First-principles data

When the reaction aniline → NHPh* + H* (dissociative adsorption) on clean Cu(111) (lateral cell area of 0.88 nm²) is calculated with RPBE//r2SCAN+rVV10 (remark: r2SCAN+rVV10 missed its lab check on barriers), the Ea from the adsorbed state is 1.79 eV, the relative energy of the transition state (zero = separated reactants) is 2.31 eV, the Ea,rev is 0.68 eV and the overall barrier height, largest energy difference between any state and a later, higher one is 2.31 eV.
When thermal ALD of Ir on Ir(211) using Ir(acac)(CO)₂ and CH₃OH (doses: 10 Pa for 2 s then 100 Pa for 10 s, with 5 s purges, acac: acetylacetonate) is calculated with a mean-field microkinetic model on optB88-vdW//rev-vdW-DF2 (worse than guessing on published processes) (remark: this model missed its lab check; every site acts as a step edge in the model; the precursor already loosens a ligand as it lands; the model has no sink for the precursor's carbon, so any that stays limits growth; no growth of Ir, with solid C favoured; that may be false, as this functional puts deposition too far uphill; not yet steady), the net Ir loading per cycle at T = 200 °C is 0.067 atoms/nm².
When an O atom (neighbours Ga at 1.87 Å (which has 4 O), Ga at 1.92 Å (3 O), In at 2.09 Å (5 O); 2.3 Å from the defect) at an O vacancy (charge 0; the missing O was bonded to 1 In, 1 Ga and 1 Zn; nearest metals Ga at 1.4 Å, Zn at 1.6 Å, In at 2.4 Å, Ga at 3.1 Å and In at 3.4 Å) in non-crystalline In–Ga–Zn oxide with [In]:[Ga]:[Zn] = 1:3:2 is calculated with r2SCAN (remark: not checked against measurements; a learned potential made the glass; with the core hole its sign may differ), the O 1s binding energy shift in the initial-state approximation, relative to the O mean in the pristine film is 0.12 eV and the defect-induced initial-state shift in the O 1s binding energy of the same atom is 0.41 eV.
We ran HSE06 on Y- and W-codoped o-Hf₀.₅Zr₀.₅O₂ (Pca2₁), Y at 12.5% and W at 6.25% of the cation sublattice (cell and ions relaxed to zero stress, single Hf₁₃Zr₁₃Y₄W₂O₆₄ SQS cell, single-domain state, 1 along the long axis, 3 along P measured from the fluorite phase) (remark: not checked against measurements) and found that its piezoelectric charge constant d33 is -2.4 pm/V, its piezoelectric charge constant d31 is -7.8 pm/V, its piezoelectric charge constant d32 is -1.3 pm/V, its piezoelectric charge constant d15 is -6.6 pm/V, its piezoelectric charge constant d24 is 4.8 pm/V and its d33,f piezo coefficient of a clamped thin film (c-axis direction) is -4.52 pm/V.
When the reaction O-H* + Ru(acac)3 → O-Ru(acac)2* + Hacac (Ru(acac)3 = tris(acetylacetonato)ruthenium) on amorphous MoO3 with 4.1 OH per nm² (a model of molybdenum's native oxide) (1.46 nm² cell, gas at 10 Pa) is calculated with transition-state theory on rev-vdW-DF2//r2SCAN+rVV10 (remark: this method missed its lab check on sticking probabilities; an electron probably moves on adsorption; an upper limit; from a constrained structure, not a true saddle; one patch of a glass that a learned potential made; the adsorbed molecule is an ion; with estimated vibrations), the kB T² d ln k/dT for the reaction from the adsorbed state at 250 °C is 0.93 eV and the lg(k/s⁻¹) for the reaction starting from the adsorbed state, 250 °C is 1.6.
We ran HSE06 on an interstitial Ta atom in monoclinic hafnium oxide (spin-polarized, total moment 0 μB at charge state +1 and 1 μB at charge state 0) (remark: the host also self-traps holes; such values missed their lab check) and found that its 0 K emission peak width (FWHM) for capture of a VBM hole by the 0 charge state is 0.38 eV.
When an F atom (bonded to C, and to Mo of the surface; F-C 1.45 Å, F-surface Mo 2.34 Å; one of 2 alike) of intact adsorbed hexafluorobutadiene on clean Mo(110) (adsorbate coverage of 0.89 per nm²) is calculated with r2SCAN ΔSCF on r2SCAN+rVV10 geometries (remark: its lab check passed, but had no case like this; at best metastable, as a reacted form is lower), the BE(F 1s) relative to the Fermi edge with single-line experimental calibration is 685.87 eV.
We ran r2SCAN on an O atom (bonded to 4 In; 3.41 Å from the defect) at an O vacancy holding one H (charge +1; as H on metal; the missing O was bonded to 3 In and 1 Ga; nearest metals Ga at 1.8 Å, In at 2.3 Å, In at 2.4 Å, In at 2.8 Å and In at 3.7 Å) in amorphous In-Ga oxide (In:Ga = 3:1) (remark: such values missed their lab check; a learned potential made the glass) and found that its ¹⁷O quadrupolar coupling constant C_Q is 3.77 MHz and its ηQ is 0.83.
We ran CCSD(T) with measured sublimation enthalpies on the reaction Rh(CH2CHCHCH2)Cp(g) + 47/4 O2(g) → Rh(s) + 9 CO2(g) + 11/2 H2O(g) and found that its enthalpy of reaction at 298 K is -53.45 eV.
We ran r2SCAN on Cl substituting for Cu in an off-center position in copper dialuminide (space group I4/mcm, #140) (remark: not checked against measurements) and found that its relative formation energy of Cl (most stable site = 0) under extreme Cu-rich conditions, at which a native defect forms at no energy cost is 2.01 eV, its relative formation energy of Cl (most stable site = 0) under extreme Al-rich conditions, at which a native defect forms at no energy cost is 0.67 eV and its defect formation energy relative to the lowest-energy Cl site, with chemical potentials halfway between their extremes is 1.34 eV.
When As-doped 4H-SiC (P6₃mc, 1.56% of Si sites substituted, 7.6×10²⁰ cm⁻³) (neutral dopant in a periodic supercell, quasi-cubic site with 4 C neighbors, undoped r2SCAN lattice parameters, 3m site symmetry, without SOC) is calculated with r2SCAN (remark: the same calculation in HSE06 missed its lab check; another form is close in energy, and other methods may prefer it), the calculated host band gap change from the same number of free electrons alone (jellium countercharge, no dopant atoms) is -0.006 eV, the optical effective mass of the undoped host with the same number of electrons added in a jellium background is 0.420 m_e and the unscreened free-carrier plasma energy of the undoped crystal with as many electrons and a uniform neutralising background is 1.58 eV.
We ran r2SCAN on titanium nitride (space group Fm3̄m, #225) (under [111] uniaxial compressive stress) and found that its ΔV/V0 at a compressive strain of 12% is -5.5 %, its ΔV/V0 at a compressive strain of 14% is -6.2 %, its ΔV/V0 at a compressive strain of 16% is -6.8 %, its ΔV/V0 at a compressive strain of 18% is -7.3 %, its ΔV/V0 at a compressive strain of 19.3% is -7.4 % and its ΔV/V0 at a compressive strain of 20% is -7.5 %.
We ran r2SCAN ΔSCF on r2SCAN+rVV10 geometries on a Zr atom (bonded to 4 Br) of gaseous zirconium tetrabromide (ZrBr4) (one molecule in free space) (remark: its lab check passed, but lacked some of these elements; less sure for a transition metal in a compound) and found that its Zr 3d5/2 binding energy shift relative to Zr bonded to 4 Cl in gas-phase ZrCl₄ is -0.55 eV, its initial-state part of BE(Zr 3d5/2) − BE(3d5/2 of Zr bonded to 4 Cl in ZrCl₄ gas) is -0.09 eV and its Zr 3d5/2 BE shift due to final-state effects, referenced to Zr with 4 bonded Cl neighbors in ZrCl₄ vapor is -0.46 eV.
We ran transition-state theory on HSE06-D3(BJ)//r2SCAN+rVV10 on the reaction N-H* + MoOF4 → N-MoOF3* + HF on amorphous Si₃N₄ surface with 4.3 NH₂ nm⁻² and 4.3 NH nm⁻² (1.16 nm² periodic slab, gas held at 10 Pa) (remark: r2SCAN+rVV10 missed its lab check on sticking probabilities; an electron probably moves on adsorption; its edge-sharing tetrahedra may be unusually reactive; one patch of a glass that a learned potential made; the slab has a lower form; with estimated vibrations) and found that its log10 of the site-normalised net rate (s⁻¹) at 150 °C, parallel reactions not considered is 4.2, its log10 of the site-normalised net rate (s⁻¹) at 250 °C, parallel reactions not considered is 4.2, its log10 of the site-normalised net rate (s⁻¹) at 350 °C, parallel reactions not considered is 4.2 and its log10 of the site-normalised net rate (s⁻¹) at 450 °C, parallel reactions not considered is 4.2.
When a single Co adatom on clean tetragonal W₂N(001) (β-Mo₂N structure) (reacted surface configurations included) is calculated with r2SCAN+rVV10 (remark: this method missed its lab check; it reacts with the surface, and a lower structure may well be missing; the slab's magnetism may be an artefact; the surface is metastable, as it has a lower form), the adatom adsorption energy vs. free atom, sign chosen so that positive means bound is 5.05 eV.
When Al vacancy in Al6Re (space group Cmcm) (the 8g Al site) is calculated with LAK + defect scattering theory (remark: not checked against measurements; only the initial slope, as a whole at.% may add far less; may not be converged with the cell's size), the average residual resistivity per at.% over crystal directions, dilute limit is 47.4 μΩ cm per at.%.
We ran DD-PBE0 on HSE06 geometries on C on O's site in HfZrO4 (space group Pc) (polar orthorhombic phase, Hf and Zr in alternate (001) planes, charge +3, spin 1/2, on the O site with 2 Hf and 2 Zr at a mean 2.19 Å, about C1 symmetry, nucleus: C with 2 O at 1.38 to 1.39 Å, 1 Hf at 2.26 Å and 2 Zr at 2.32 to 2.74 Å, part of the defect and with the most spin) and found that its isotropic ¹³C hyperfine coupling constant is 67.4 MHz, its b(¹³C) (where A∥ = a + 2b) is 62.4 MHz and its spin-up minus spin-down electron count in the atom's Voronoi cell is 0.555 electrons.
When the Al adatom on Al/Ta-terminated D022 Al3Ta(112) (ideal cut) is calculated with RPBE + transition-state theory with r2SCAN vibrations (remark: the same calculation in r2SCAN missed its lab check on pure metals' adatoms; uses lower magnetic states in which it wasn't relaxed), the log10 D_defect (cm²/s) at 300 °C, ⊥ [111̄] is -5.4, the log₁₀ δD (surface mass transport, cm³/s, 100 °C, across [111̄], stoichiometric) is -22.6, the log₁₀ δD (surface mass transport, cm³/s, 300 °C, across [111̄], stoichiometric) is -18.1 and the log₁₀ δD (surface mass transport, cm³/s, 400 °C, across [111̄], stoichiometric) is -16.9.
We ran B2GP-PLYP-D3(BJ)//ωB97X-D3(BJ) on gaseous NbCl5 (name: niobium pentachloride) (remark: not checked against measurements) and found that its vertical IP is 11.20 eV, its adiabatic ionization potential is 10.15 eV, its VEA is 2.74 eV, its adiabatic electron affinity (AEA) is 3.07 eV and its anion vertical detachment energy is 3.23 eV.
When K at the Ga position in wurtzite gallium nitride (net charge -2 per defect, number density 1 x 10^20/cm^3, scattering by free charge carriers excluded) is calculated with PBEsol (partly with r2SCAN force constants) + T-matrix and Boltzmann transport (remark: the same calculation in r2SCAN missed its lab check on dopants that give free carriers; the defect's scattering is probably a little low), the average rate of phonon scattering by defects at 1 THz is 0.36 ns⁻¹, the average rate of phonon scattering by defects at 1.5 THz is 2.0 ns⁻¹, the average rate of phonon scattering by defects at 2 THz is 8.8 ns⁻¹, the average rate of phonon scattering by defects at 3 THz is 160 ns⁻¹, the average rate of phonon scattering by defects at 4 THz is 86 ns⁻¹ and the average rate of phonon scattering by defects at 6 THz is 56 ns⁻¹.
We ran RPBE on β1-NiZn (space group P4/mmm, #123) (remark: not checked against measurements) and found that its a-axis Drude plasma energy squared is 27.1 eV² and its (ħω_p,c)² is 56.0 eV².
When the gas-phase dissociative ionization e⁻ + SiMe3Br → SiMe3 + Br⁺ + 2 e⁻ is calculated with B2GP-PLYP-D3(BJ)//ωB97X-D3(BJ) (remark: not checked against measurements), the 0 K thermochemical threshold energy is 15.96 eV.
When one H2 molecule in amorphous phase of ZrO₂ (lowest-energy solute site in one amorphous cell, centred 2.45 Å from the nearest atom of the solute-free host, minimum solute–host separation r(H–O) = 2.38 Å) is calculated with r2SCAN on r2SCAN+rVV10 geometries (remark: not checked against measurements; a learned potential made the glass; for the intact gas, which may also react with the glass), the binding energy of the dissolved species in the host (free gas as zero, negative if bound) is 0.22 eV.
When gaseous MoO2(OH)2 (name: dihydroxodioxomolybdenum) is calculated with B2GP-PLYP-D3(BJ)//ωB97X-D3(BJ) (remark: not checked against measurements; spin-contaminated), the vertical IP is 11.91 eV.